{"compound": "MgFeGa", "space_group": "C2/c", "method": "DFT (r2SCAN)", "energy of formation [eV/atom]": -0.14}
{"compound": "MnSi2B2O8", "space_group": "P-31c", "method": "r2SCAN+U", "computed least direct gap [eV]": 5.44}
{"compound": "AgGaNb2S5", "space_group": "Pca21", "method": "r2SCAN+rVV10", "computed least direct gap [eV]": 0.45}
{"compound": "Na3(ClO4)(O2)", "space_group": "P-42m", "method": "hybrid DFT (HSE06)", "computed least direct gap [eV]": 3.20}